LDA run on Hf2N2O in P-1 (remark: doubtful: it includes the strain energy of another functional's geometry) finished: energy relative to the P2/c order = 12.49 meV/atom
HSEsol run on LuTaO4 in C2 (remark: doubtful: it includes the strain energy of another functional's geometry) finished: energy relative to the P2/c order = 74.70 meV/atom